First-principles data

## Mn3W(PO4)6 (R3)
hybrid DFT (HSE06) results
sizes of the largest moments within atomic spheres (Mn): 2.62 μB

## CsMnPuCl₆ (P312)
r²SCAN+U+rVV10 results
site moments (Mn): 4.50 μB
site moments (Pu): -4.70 μB
site moments (Cl): 0.04 μB